DFT results

Hf0.5Zr0.5O2 in the monoclinic P21/c phase with cation-site fractions of 3.12% Gd and 3.12% Ga and a compensating O-site vacancy fraction of 1.56%, relaxed lattice parameters and positions (zero stress), one Hf15Zr15GdGaO63 SQS, no configurational averaging / r²SCAN+rVV10 / mean BEC of Gd 3.96 e / mean BEC of Hf 5.16 e / mean BEC of Zr 5.21 e / mean BEC of Ga 3.58 e / mean BEC of O -2.59 e